When BeCdTe$_2$ (No. 33) is calculated with r2SCAN+rVV10, the hole mass in the heaviest direction is 1.11 mₑ, the holes' distance to the next band at their edge is 0.03 eV, the holes' least distance to the next band, among the states near their edge is 0.00 eV and the distance from the holes' edge to the other spin's is 0.00 eV.